K3Li2Nb5O15 (P4bm): calculated and measured properties

Band gap. Calculations give 3.19 eV with r2SCAN and 4.16 eV with HSE06. Experiment gives 3.2 eV (298 K).

Density. Calculations give 4.27 g/cm³ with r2SCAN. Experiment gives 4.3 g/cm³ (tungsten bronze, single crystal) and 4.42 g/cm³.